{"formula": "orthorhombic NbTi2Si6", "sg": "C222, orthorhombic", "case": "+1.5% [010] uniaxial strain", "xc": "DFT-PBEsol", "density of states within about 0.2 eV of the Fermi energy [states/eV per atom]": 0.312}
{"formula": "orthorhombic TiZr3O8", "sg": "Pmm2, orthorhombic", "xc": "HSE06+D3(BJ)", "calculated Eg [eV]": 4.19}
{"formula": "Ga3TeSeS", "case": "sheet, biaxial in-plane strain ε = +0.75%", "xc": "DFT (LDA)", "E_vac − E_CBM [eV]": 4.11}
{"formula": "rhombohedral lead metastannate", "sg": "R3m, rhombohedral", "xc": "DFT-PBE", "crystallographic density Dx [g/cm^3]": 8.614, "⟨dNN⟩ [angstrom]": 2.137, "a-axis lattice constant [angstrom]": 5.865, "cell parameter along the c axis [angstrom]": 7.258, "average Sn-site bond length (6 nearest neighbors) [angstrom]": 2.092, "measured": "PbSnO3 (phase not stated): density 8.1 g/cm³"}